crystal, space group, case, method, result
tetragonal AlMnLaO4, "P4/nmm, tetragonal", -, r²SCAN+U, D_calc 5.63 g/cm^3
YGeRuO6, P-31c, "double counting: following, bands: pbesol, kelvin: 600", "PBEsol+DMFT at 600 K, paramagnetic", "paramagnetic DFT+DMFT gap 1.4 eV; largest long-time local moment (z component, paramagnetic DMFT) 2.44 μB; largest single-axis instantaneous local moment from dynamical mean-field theory 2.74 μB"
trigonal Mn2NF, "P-3m1, trigonal", -, r2SCAN, formation energy from the elements -1.20 eV per atom
Mg2MnAl3, Cmcm, -, r2SCAN, magnetic moment 0.00 μ_B/atom
Mn3Ti2TcO9, P3c1, (11-20) surface, r²SCAN+U, specific surface energy 1.35 J m⁻²
tetragonal Tc8Sr7O24, "P-4m2, tetragonal", -, r2SCAN, formation energy from the elements -2.33 eV per atom
orthorhombic SnV3, "Cmcm, orthorhombic", -, r2SCAN, D_calc 7.28 g/cm^3; cohesion energy 4.43 eV per atom; electronic DOS g(EF) 0.769 per eV per atom
rhombohedral GdIBr, "R3m, rhombohedral", -, "r²SCAN+rVV10 fit to orders, Monte Carlo", TC from Jij fitted to energies of spin configurations 344 K
Ga2NbO5, Pc, -, r2SCAN, formation energy from the elements -2.34 eV per atom
PtSb2S4, Pnma, -, r²SCAN+rVV10, D_calc 5.77 g/cm^3; ΔE vs. competing phases 67 meV per atom; cohesion energy 3.74 eV per atom
monoclinic SnMnBi2S6, "C2/m, monoclinic", -, r2SCAN, D_calc 5.44 g/cm^3; ΔE vs. competing phases 16 meV per atom; cohesion energy 3.45 eV per atom
rhombohedral ordered CuTe0.2S0.8, "R-3m, rhombohedral", -, r²SCAN+rVV10, average volume per atom 17.9 Å3/atom